At the r²SCAN on r²SCAN+rVV10 geometries level, a surface O atom (bonded to H and In, and to Zr of the adsorbate; donating an H bond to O; level with the adsorbate-free surface's top heavy atom) beside the adsorbed product of the step O-ZrCl3* + H2O → O-ZrCl2(OH)* + HCl (earlier: ZrCl4 binds at O-H and loses Cl as HCl) on a-InGaZnO4 (6.9 OH/nm²) (θ = 0.86 nm⁻²) (remark: one small patch, and a learned potential made the glass; the surface is metastable, as it has a lower form; the product may have lower forms) shows a Q_Bader of O (ground state) of -1.32 e and an atoms-in-molecules (AIM) charge on O with the core vacancy present and its charge counted of -0.81 e.
At the LDA level, BaTiO3 (perovskite, 8 f.u.) with Nb-for-Ti substitution (×2) and Ba vacancy (×1) (lowest-energy config. found, stress = 0, SG Cm, pseudocubic a ≤ b ≤ c) (remark: not checked against measurements; the cell is polar, so this may be a frozen ferroelectric's response; includes local shifts around the defects) shows an ionic polarisation using formal charges of 13.7 μC/cm2.